First-principles data

Task: estimate the r2SCAN+rVV10 result for C12H10MgO5S [C2/c].
Answer: ⟨V_Bader⟩(Mg) 4.9 Å³, ⟨V_Bader⟩(H) 5.6 Å³, ⟨V_Bader⟩(C) 11.1 Å³, ⟨V_Bader⟩(O) 17.0 Å³ and ⟨V_Bader⟩(S) 7.0 Å³